Simulation summary

ZrTi5N6 (C2/m, monoclinic); r²SCAN; absorptive part of the interband relative permittivity at 0.5 eV 45; absorptive part of the interband relative permittivity at 0.75 eV 13; absorptive part of the interband relative permittivity at 1 eV 6.2; absorptive part of the interband relative permittivity at 1.25 eV 3.9; absorptive part of the interband relative permittivity at 1.5 eV 2.6; absorptive part of the interband relative permittivity at 2 eV 1.9
ZrRh4Zn2Ge (P4/mmm); r²SCAN; absorptive part of the interband relative permittivity at 3 eV 17; absorptive part of the interband relative permittivity at 5 eV 11